DFT results

HfO2 in Pca21 (polar orthorhombic structure, axes b < c < a, in shear on (001) along [100], other stresses relaxed) was studied in RPBE (remark: not checked against measurements; the functionals may not fail in the same way), where its engineering shear strain at the peak stress equals 3.5 %.